Relaxed structures from a DFT study of In on Si's site at the Si core of the Frank partial of vacancy type in SiC (P63mc)

They can include metastable forms and reference structures, such as a clean host or a free molecule. Learned potentials proposed many of the starting structures, and made any amorphous part.

The defect in the dipole's cell (C360InSi359, charge +1), relaxed in r2SCAN:
720
Lattice="15.9459 -19.0004 0.0069 16.0182 19.0004 0.1043 0 0 12.3107" pbc="T T T"
Si 19.468 -8.439 0.048
C 14.191 -6.488 0.05
C 21.25 -8.996 0.053
Si 24.791 -8.049 0.065
C 19.473 -6.552 0.071
Si 15.975 -5.931 0.068
Si 21.222 -5.874 0.07
C 16.022 -4.061 0.105
C 21.238 -4.012 0.09
C 10.705 -3.707 0.067
Si 17.783 -3.441 0.11
Si 12.543 -3.335 0.103
C 17.859 -1.568 0.148
Si 21.289 -0.93 0.106
C 8.99 2.866 0.12
Si 21.252 3.981 0.14
C 10.69 5.606 0.117
Si 7.12 5.745 0.066
C 21.281 5.842 0.106
C 16.012 5.931 0.123
Si 12.458 6.375 0.119
Si 17.772 6.571 0.115
C 7.127 7.654 0.065
C 12.467 8.257 0.097
C 17.769 8.463 0.09
Si 10.659 8.679 0.087
Si 15.992 9.079 0.091
C 10.659 10.569 0.067
C 12.686 -1.51 0.187
Si 10.976 -0.869 0.235
Si 16.12 -0.936 0.161
C 16.121 0.93 0.192
Si 19.52 1.549 0.208
Si 14.385 1.551 0.208
C 14.294 3.411 0.163
C 19.494 3.418 0.153
Si 10.735 3.746 0.154
Si 16.032 4.057 0.152
C 11.041 0.919 0.294
C 21.252 0.901 0.275
Si 9.221 1.025 0.399
Si 6.359 0.231 1.223
C 4.496 -0.356 1.344
C 25.473 0.637 1.332
C 7.996 -3.317 1.406
C 2.63 -2.901 1.443
Si 4.46 -2.305 1.417
Si 0.806 0.329 1.424
C 16.795 -16.749 1.469
C 18.624 -14.198 1.52
C 13.253 -14.016 1.5
Si 15.048 -13.474 1.513
Si 20.411 -13.518 1.548
C 15.049 -11.562 1.543
C 9.732 -11.098 1.518
Si 13.29 -10.818 1.536
C 7.944 -8.387 1.501
Si 11.512 -8.145 1.538
C 6.163 -5.674 1.476
Si 7.968 -5.223 1.462
C 30.912 -0.299 1.537
Si 27.311 0.582 1.478
C 6.353 2.286 1.479
Si 2.675 2.88 1.468
C 20.403 -11.588 1.574
Si 18.609 -10.997 1.562
C 18.595 -9.098 1.581
C 13.265 -8.928 1.555
C 23.921 -8.748 1.602
Si 16.826 -8.457 1.577
Si 22.114 -8.308 1.596
C 16.838 -6.569 1.604
C 22.111 -6.432 1.611
C 11.515 -6.264 1.556
Si 18.601 -5.941 1.614
Si 13.334 -5.831 1.591
Si 23.851 -5.711 1.601
C 18.638 -4.068 1.643
C 13.392 -3.983 1.638
C 23.831 -3.846 1.6
Si 15.174 -3.419 1.649
Si 20.387 -3.414 1.643
Si 25.542 -3.149 1.595
Si 9.814 -3.01 1.609
C 29.113 -2.922 1.567
In 24.037 -0.92 1.581
C 27.425 2.568 1.566
Si 29.231 3.059 1.576
Si 8.04 3.308 1.632
Si 23.885 3.797 1.572
C 8.032 5.22 1.618
C 23.937 5.641 1.59
Si 25.758 6.008 1.6
Si 9.778 6.096 1.647
Si 20.417 6.504 1.642
C 9.796 7.983 1.629
Si 7.98 8.369 1.606
C 15.123 8.425 1.634
C 20.419 8.387 1.621
Si 23.995 8.725 1.608
Si 13.329 8.942 1.631
Si 18.657 9.076 1.625
C 13.317 10.847 1.608
C 18.642 10.976 1.606
Si 11.51 11.295 1.603
Si 22.202 11.416 1.602
Si 16.859 11.634 1.604
C 11.488 13.228 1.591
C 16.841 13.557 1.583
Si 13.224 14.097 1.582
Si 18.641 14.175 1.576
Si 14.987 16.763 1.555
C 15.268 -1.554 1.697
C 20.479 -1.552 1.682
Si 13.542 -0.915 1.724
Si 18.716 -0.944 1.692
C 18.695 0.923 1.747
Si 16.955 1.561 1.73
C 11.68 3.323 1.705
C 22.107 3.334 1.683
C 16.897 3.438 1.694
Si 13.41 3.991 1.696
Si 18.642 4.054 1.688
C 13.373 5.844 1.663
C 18.643 5.929 1.657
Si 15.126 6.537 1.658
C 9.946 -1.178 1.803
C 13.565 0.927 1.756
Si 11.826 1.507 1.808
Si 22.134 1.486 1.836
C 8.762 -0.068 2.047
C 7.281 -0.559 2.612
Si 7.18 -2.509 2.9
Si 3.574 0.307 2.917
Si 24.645 1.292 2.87
C 14.063 -16.681 3.007
Si 15.892 -16.09 3.015
C 15.923 -14.167 3.047
Si 12.394 -13.289 3.044
Si 8.845 -7.848 3.04
C 8.829 -5.949 3.018
Si 5.313 -4.947 3.007
C 5.345 -3.003 2.967
C 1.727 -0.322 2.954
C 28.107 -0.25 3.048
C 3.593 2.239 2.999
Si 5.41 2.908 3.027
Si 17.721 -13.553 3.063
C 17.72 -11.635 3.094
C 12.386 -11.38 3.07
Si 15.946 -10.966 3.088
Si 21.264 -10.887 3.122
Si 10.638 -10.566 3.06
C 15.934 -9.072 3.11
C 21.25 -8.997 3.13
C 10.599 -8.677 3.07
Si 14.176 -8.365 3.101
Si 19.467 -8.44 3.127
Si 24.791 -8.049 3.141
C 14.191 -6.488 3.128
C 24.787 -6.168 3.137
Si 15.975 -5.931 3.146
Si 10.657 -5.57 3.095
Si 26.507 -5.299 3.144
C 10.705 -3.707 3.145
C 26.478 -3.282 3.139
Si 28.186 -2.298 3.1
Si 29.997 0.369 3.079
C 24.706 3.105 3.101
Si 26.579 3.341 3.112
C 5.387 4.872 3.08
C 26.607 5.254 3.138
Si 7.12 5.745 3.144
Si 23.078 6.329 3.14
C 7.127 7.654 3.143
C 23.078 8.202 3.146
C 10.659 10.569 3.144
C 21.303 10.846 3.143
C 15.974 10.983 3.147
Si 14.176 11.555 3.143
Si 19.539 11.586 3.141
C 14.146 13.499 3.122
C 19.528 13.507 3.119
Si 15.933 14.191 3.118
C 15.907 16.12 3.096
Si 17.735 16.753 3.084
C 19.472 -6.554 3.15
Si 21.221 -5.878 3.159
C 16.023 -4.061 3.182
C 21.236 -4.02 3.179
Si 17.784 -3.441 3.188
Si 12.543 -3.336 3.181
Si 22.962 -3.341 3.193
C 17.861 -1.568 3.228
Si 16.121 -0.936 3.237
C 8.99 2.866 3.197
C 14.295 3.411 3.24
C 19.498 3.417 3.23
Si 10.735 3.746 3.232
Si 21.255 3.979 3.223
Si 16.033 4.057 3.229
C 10.69 5.606 3.194
C 21.282 5.841 3.18
C 16.012 5.931 3.2
Si 12.458 6.375 3.197
Si 17.772 6.57 3.192
C 12.467 8.257 3.174
C 17.769 8.463 3.168
Si 10.659 8.679 3.165
Si 21.322 8.955 3.155
Si 15.993 9.079 3.168
C 12.685 -1.51 3.264
C 23.03 -1.511 3.33
Si 10.976 -0.869 3.312
Si 21.299 -0.933 3.266
C 16.123 0.929 3.269
Si 19.541 1.549 3.294
Si 14.386 1.551 3.285
C 11.041 0.919 3.372
C 21.292 0.905 3.371
Si 9.221 1.025 3.476
Si 6.358 0.231 4.301
C 4.496 -0.357 4.422
C 25.292 0.433 4.449
C 16.794 -16.75 4.548
Si 7.968 -5.223 4.539
C 7.996 -3.317 4.484
C 2.629 -2.901 4.521
Si 4.459 -2.305 4.495
Si 0.804 0.328 4.504
Si 2.674 2.88 4.547
C 18.624 -14.199 4.598
C 13.239 -14.035 4.578
Si 15.039 -13.485 4.591
Si 20.411 -13.519 4.626
C 15.044 -11.568 4.62
C 9.732 -11.097 4.596
Si 18.609 -10.998 4.641
Si 13.288 -10.82 4.615
C 13.264 -8.929 4.632
C 7.944 -8.387 4.578
Si 11.512 -8.145 4.616
C 11.515 -6.264 4.634
C 6.163 -5.674 4.553
C 29.111 -2.925 4.643
C 30.91 -0.301 4.619
Si 27.22 0.53 4.57
C 6.353 2.286 4.557
C 27.378 2.521 4.642
Si 14.983 16.761 4.633
C 20.403 -11.589 4.652
C 18.596 -9.099 4.66
C 23.923 -8.749 4.68
Si 16.826 -8.458 4.656
Si 22.114 -8.314 4.677
C 16.837 -6.57 4.682
C 22.113 -6.446 4.692
Si 18.6 -5.942 4.693
Si 13.334 -5.831 4.669
Si 23.861 -5.733 4.696
C 18.633 -4.07 4.722
C 13.391 -3.983 4.716
C 23.85 -3.922 4.698
Si 15.173 -3.419 4.727
Si 20.376 -3.413 4.728
Si 9.813 -3.01 4.687
Si 25.477 -2.98 4.702
Si 24.193 -1.109 4.686
Si 29.203 3.031 4.654
Si 8.04 3.308 4.71
Si 23.879 3.805 4.668
C 8.032 5.219 4.696
C 23.937 5.647 4.668
C 13.373 5.843 4.74
C 18.644 5.929 4.734
Si 25.758 6.008 4.682
Si 9.778 6.096 4.724
Si 15.127 6.537 4.735
Si 20.418 6.504 4.719
C 9.798 7.982 4.706
Si 7.982 8.369 4.684
C 15.124 8.425 4.711
C 20.42 8.387 4.697
Si 23.995 8.725 4.686
Si 13.33 8.941 4.709
Si 18.657 9.076 4.702
C 13.318 10.846 4.685
C 18.642 10.975 4.683
Si 11.51 11.294 4.681
Si 22.201 11.416 4.679
Si 16.859 11.634 4.681
C 11.493 13.225 4.668
C 16.841 13.557 4.66
Si 13.223 14.096 4.658
Si 18.64 14.174 4.653
C 15.268 -1.554 4.774
C 20.441 -1.552 4.787
Si 13.542 -0.915 4.8
Si 18.699 -0.94 4.781
C 13.566 0.927 4.833
C 18.696 0.926 4.824
Si 16.956 1.563 4.806
C 11.68 3.322 4.782
C 16.897 3.439 4.771
C 22.099 3.351 4.767
Si 13.411 3.99 4.773
Si 18.643 4.054 4.766
C 9.946 -1.178 4.88
Si 11.826 1.507 4.885
Si 22.174 1.505 4.957
C 8.762 -0.068 5.125
C 7.281 -0.559 5.69
Si 24.489 1.274 5.921
C 5.345 -3.004 6.045
Si 7.179 -2.51 5.978
C 1.727 -0.324 6.032
Si 3.574 0.306 5.995
C 14.05 -16.69 6.084
Si 15.884 -16.095 6.092
C 15.918 -14.172 6.125
Si 17.718 -13.556 6.14
Si 12.387 -13.295 6.122
C 12.385 -11.383 6.148
Si 10.638 -10.567 6.138
C 10.599 -8.677 6.148
Si 8.845 -7.848 6.117
C 8.829 -5.949 6.096
Si 5.312 -4.947 6.085
C 28.075 -0.27 6.125
C 3.593 2.238 6.077
Si 5.41 2.908 6.105
C 17.718 -11.638 6.171
Si 15.943 -10.969 6.165
Si 21.264 -10.889 6.2
C 15.933 -9.075 6.187
C 21.25 -9.001 6.209
Si 14.175 -8.366 6.179
Si 19.47 -8.438 6.205
Si 24.8 -8.053 6.223
C 19.476 -6.55 6.228
C 14.19 -6.489 6.206
C 24.804 -6.185 6.224
Si 15.974 -5.931 6.224
Si 21.229 -5.873 6.233
Si 10.657 -5.57 6.172
Si 26.518 -5.272 6.222
C 10.704 -3.707 6.222
Si 22.983 -3.328 6.229
C 26.498 -3.342 6.212
Si 28.165 -2.33 6.182
C 23.14 -1.431 6.232
Si 29.977 0.359 6.155
C 24.706 3.09 6.175
Si 26.552 3.328 6.193
C 5.387 4.871 6.158
C 26.606 5.247 6.214
Si 7.12 5.744 6.222
Si 23.076 6.331 6.219
C 7.128 7.652 6.22
C 23.078 8.204 6.223
C 17.77 8.463 6.245
Si 10.663 8.677 6.243
Si 21.322 8.955 6.233
Si 15.993 9.078 6.246
C 10.666 10.561 6.221
C 21.303 10.846 6.22
C 15.974 10.983 6.224
Si 14.176 11.553 6.221
Si 19.538 11.586 6.218
C 14.146 13.498 6.2
C 19.527 13.507 6.197
Si 15.931 14.19 6.196
C 15.905 16.119 6.174
Si 17.733 16.752 6.162
C 16.02 -4.061 6.261
C 21.246 -4.006 6.253
Si 17.779 -3.441 6.267
Si 12.542 -3.336 6.258
C 17.848 -1.568 6.31
C 12.683 -1.51 6.34
Si 16.114 -0.936 6.318
Si 21.34 -0.922 6.315
C 16.122 0.93 6.346
C 8.99 2.866 6.275
C 14.294 3.411 6.317
C 19.495 3.419 6.309
Si 10.735 3.746 6.309
Si 21.25 3.986 6.301
Si 16.032 4.057 6.307
C 10.691 5.606 6.271
C 21.279 5.847 6.26
C 16.012 5.931 6.277
Si 12.46 6.374 6.274
Si 17.772 6.57 6.269
C 12.471 8.253 6.252
Si 10.975 -0.869 6.389
C 11.04 0.919 6.449
Si 19.537 1.548 6.374
Si 14.386 1.551 6.362
C 21.276 0.91 6.453
Si 9.221 1.025 6.554
Si 6.359 0.23 7.378
C 4.497 -0.357 7.499
C 25.261 0.452 7.507
C 16.79 -16.752 7.624
C 6.163 -5.675 7.631
Si 7.968 -5.223 7.617
C 7.996 -3.317 7.561
C 2.629 -2.902 7.599
Si 4.459 -2.305 7.572
Si 0.8 0.326 7.58
Si 27.193 0.531 7.638
C 6.353 2.285 7.635
Si 2.672 2.878 7.624
C 18.622 -14.201 7.675
C 13.237 -14.038 7.656
Si 15.036 -13.487 7.668
Si 20.41 -13.52 7.703
C 15.043 -11.57 7.698
C 20.402 -11.59 7.73
C 9.732 -11.099 7.673
Si 18.608 -10.998 7.717
Si 13.287 -10.821 7.692
C 18.596 -9.098 7.737
C 13.264 -8.93 7.71
Si 16.826 -8.458 7.732
C 7.944 -8.386 7.656
Si 11.512 -8.146 7.694
C 11.515 -6.265 7.711
Si 13.333 -5.832 7.746
C 29.113 -2.932 7.724
Si 24.22 -1.11 7.704
C 30.903 -0.305 7.693
C 27.372 2.519 7.72
Si 29.195 3.028 7.731
Si 23.881 3.8 7.735
C 23.936 5.645 7.744
C 11.498 13.212 7.748
C 16.84 13.556 7.738
Si 13.22 14.09 7.738
Si 18.64 14.174 7.731
Si 14.978 16.757 7.71
C 23.924 -8.754 7.758
Si 22.116 -8.313 7.752
C 16.838 -6.569 7.759
C 22.115 -6.444 7.767
Si 18.602 -5.941 7.769
Si 23.864 -5.724 7.759
C 18.636 -4.068 7.798
C 13.389 -3.983 7.793
C 23.847 -3.906 7.757
Si 15.17 -3.419 7.804
Si 20.382 -3.41 7.798
Si 9.813 -3.01 7.765
Si 25.494 -2.98 7.751
C 20.468 -1.55 7.837
Si 18.711 -0.941 7.847
Si 8.04 3.308 7.788
C 16.896 3.439 7.85
C 22.097 3.354 7.843
Si 18.642 4.054 7.844
C 8.032 5.219 7.774
C 13.374 5.842 7.818
C 18.643 5.93 7.812
Si 25.758 6.005 7.758
Si 9.779 6.095 7.802
Si 15.127 6.536 7.813
Si 20.416 6.507 7.797
C 9.799 7.981 7.784
Si 7.982 8.368 7.762
C 15.125 8.423 7.789
C 20.419 8.389 7.776
Si 23.995 8.725 7.764
Si 13.332 8.94 7.786
Si 18.656 9.077 7.78
C 13.321 10.842 7.764
C 18.641 10.976 7.761
Si 11.513 11.294 7.759
Si 22.201 11.416 7.757
Si 16.859 11.634 7.759
C 15.26 -1.554 7.851
Si 13.537 -0.914 7.878
C 13.563 0.928 7.91
C 18.691 0.925 7.902
Si 16.953 1.562 7.884
C 11.68 3.323 7.86
Si 13.41 3.99 7.851
C 9.946 -1.178 7.958
Si 11.825 1.508 7.962
Si 22.165 1.509 8.033
C 8.762 -0.068 8.203
C 7.281 -0.559 8.768
Si 24.479 1.276 8.986
C 5.345 -3.003 9.122
Si 7.179 -2.51 9.056
C 1.727 -0.324 9.107
Si 3.574 0.306 9.071
C 14.049 -16.691 9.16
Si 15.883 -16.096 9.168
C 15.918 -14.172 9.202
Si 17.718 -13.556 9.217
Si 12.387 -13.295 9.2
C 17.718 -11.637 9.249
C 12.385 -11.383 9.226
Si 15.943 -10.969 9.242
Si 10.639 -10.566 9.215
C 10.599 -8.677 9.226
Si 8.845 -7.848 9.195
C 8.829 -5.949 9.174
Si 10.657 -5.57 9.25
Si 5.312 -4.947 9.162
C 23.138 -1.429 9.232
C 28.07 -0.27 9.196
Si 29.974 0.359 9.228
C 3.593 2.238 9.154
Si 5.41 2.908 9.182
C 5.387 4.871 9.235
Si 17.733 16.752 9.239
Si 21.264 -10.889 9.277
C 15.933 -9.075 9.263
C 21.25 -9 9.285
Si 14.175 -8.365 9.256
Si 19.47 -8.438 9.281
Si 24.799 -8.051 9.295
C 14.19 -6.489 9.282
C 19.476 -6.55 9.304
C 24.803 -6.182 9.293
Si 15.974 -5.931 9.3
Si 21.228 -5.872 9.306
Si 26.517 -5.269 9.287
C 16.019 -4.062 9.337
C 21.245 -4.005 9.326
C 10.704 -3.707 9.3
Si 17.778 -3.441 9.341
Si 12.542 -3.336 9.337
Si 22.983 -3.325 9.284
C 26.495 -3.339 9.286
Si 28.163 -2.328 9.256
C 24.704 3.092 9.251
Si 26.551 3.327 9.268
C 26.606 5.247 9.292
C 10.691 5.606 9.35
Si 7.12 5.744 9.3
C 21.279 5.847 9.339
Si 23.076 6.331 9.294
Si 17.772 6.571 9.347
C 7.128 7.652 9.298
C 23.078 8.204 9.301
C 12.47 8.254 9.33
C 17.769 8.463 9.323
Si 10.662 8.677 9.321
Si 21.322 8.956 9.311
Si 15.993 9.078 9.324
C 10.665 10.562 9.3
C 21.303 10.846 9.298
C 15.974 10.983 9.303
Si 14.176 11.554 9.298
Si 19.538 11.586 9.296
C 14.146 13.497 9.281
C 19.527 13.507 9.274
Si 15.931 14.189 9.274
C 15.906 16.118 9.251
C 17.845 -1.568 9.373
C 12.684 -1.51 9.42
Si 16.112 -0.935 9.389
Si 21.338 -0.923 9.374
C 16.117 0.93 9.422
Si 14.383 1.551 9.439
C 8.99 2.866 9.352
C 14.293 3.411 9.395
C 19.495 3.418 9.388
Si 10.735 3.746 9.387
Si 21.251 3.986 9.377
Si 16.031 4.057 9.385
C 16.012 5.931 9.356
Si 12.46 6.374 9.352
Si 10.975 -0.869 9.468
C 11.041 0.92 9.527
C 21.27 0.908 9.53
Si 19.532 1.547 9.451
Si 9.221 1.025 9.632
Si 6.359 0.231 10.456
C 7.996 -3.317 10.639
Si 4.459 -2.305 10.65
C 4.497 -0.357 10.577
C 25.266 0.447 10.574
C 16.794 -16.75 10.7
C 13.239 -14.035 10.733
Si 15.039 -13.485 10.745
C 7.944 -8.387 10.734
C 6.163 -5.674 10.709
Si 7.968 -5.223 10.695
C 2.63 -2.901 10.676
Si 24.185 -1.098 10.73
Si 0.805 0.327 10.654
Si 27.203 0.532 10.71
C 6.353 2.286 10.712
Si 2.674 2.879 10.7
C 18.623 -14.199 10.752
Si 20.411 -13.519 10.78
C 15.044 -11.568 10.776
C 20.403 -11.588 10.807
C 9.732 -11.097 10.751
Si 18.608 -10.997 10.794
Si 13.288 -10.819 10.768
C 18.596 -9.098 10.813
C 13.264 -8.929 10.787
C 23.923 -8.749 10.835
Si 16.826 -8.458 10.809
Si 22.114 -8.312 10.828
Si 11.512 -8.145 10.771
C 16.837 -6.57 10.836
C 22.113 -6.444 10.842
C 11.515 -6.264 10.789
Si 18.6 -5.942 10.845
Si 13.334 -5.831 10.824
Si 23.859 -5.726 10.822
C 23.847 -3.913 10.819
Si 9.813 -3.01 10.842
Si 25.473 -2.969 10.802
C 29.111 -2.926 10.802
C 30.912 -0.302 10.765
C 27.375 2.52 10.798
Si 29.2 3.03 10.808
Si 23.882 3.805 10.805
C 23.937 5.648 10.821
Si 25.759 6.008 10.833
Si 7.982 8.37 10.839
Si 23.995 8.725 10.841
C 13.318 10.846 10.842
C 18.642 10.976 10.839
Si 11.51 11.295 10.836
Si 22.201 11.416 10.835
Si 16.859 11.634 10.837
C 11.493 13.227 10.826
C 16.841 13.557 10.816
Si 13.223 14.096 10.816
Si 18.64 14.174 10.809
Si 14.983 16.76 10.786
C 18.631 -4.071 10.873
C 13.391 -3.983 10.871
Si 15.173 -3.418 10.882
Si 20.373 -3.413 10.867
C 15.267 -1.554 10.93
C 20.431 -1.554 10.886
Si 18.691 -0.94 10.912
Si 8.04 3.308 10.865
C 11.68 3.323 10.938
C 22.1 3.35 10.919
C 16.895 3.439 10.927
Si 13.41 3.99 10.93
Si 18.641 4.055 10.921
C 8.032 5.219 10.851
C 13.373 5.843 10.896
C 18.643 5.93 10.89
Si 9.779 6.096 10.88
Si 15.126 6.537 10.891
Si 20.417 6.505 10.875
C 9.798 7.982 10.862
C 15.123 8.425 10.867
C 20.419 8.388 10.854
Si 13.33 8.941 10.864
Si 18.657 9.076 10.858
C 9.946 -1.178 11.036
Si 13.542 -0.915 10.957
C 13.565 0.928 10.989
C 18.68 0.925 10.974
Si 11.826 1.507 11.041
Si 16.946 1.563 10.96
Si 22.165 1.504 11.102
C 8.762 -0.068 11.28
C 7.281 -0.559 11.846
Si 7.18 -2.509 12.133
C 23.023 -1.477 12.148
Si 3.574 0.307 12.149
Si 24.55 1.298 12.059
C 14.062 -16.682 12.236
Si 15.892 -16.091 12.244
Si 5.313 -4.947 12.24
C 5.345 -3.003 12.2
C 1.727 -0.322 12.185
C 3.593 2.239 12.231
C 15.923 -14.167 12.279
Si 17.721 -13.553 12.294
Si 12.394 -13.287 12.277
C 17.72 -11.636 12.326
C 12.387 -11.378 12.303
Si 15.946 -10.966 12.319
Si 10.639 -10.566 12.293
C 15.934 -9.072 12.341
C 10.599 -8.676 12.304
Si 14.176 -8.365 12.333
Si 8.845 -7.848 12.273
C 8.829 -5.949 12.251
Si 10.657 -5.57 12.328
Si 22.962 -3.32 12.324
Si 28.187 -2.297 12.335
C 28.11 -0.257 12.267
Si 29.998 0.367 12.299
Si 5.41 2.908 12.259
C 24.716 3.114 12.326
Si 26.571 3.342 12.348
C 5.387 4.872 12.313
C 15.907 16.12 12.329
Si 17.735 16.753 12.317
Si 21.264 -10.887 12.355
C 24.787 -6.168 12.376
Si 26.506 -5.297 12.363
C 26.476 -3.278 12.357
C 26.612 5.257 12.368
Si 23.077 6.329 12.372
C 23.078 8.202 12.379
Si 21.322 8.955 12.389
C 21.303 10.846 12.376
C 15.974 10.984 12.38
Si 14.176 11.555 12.376
Si 19.539 11.586 12.374
C 14.146 13.5 12.358
C 19.528 13.507 12.352
Si 15.933 14.191 12.352
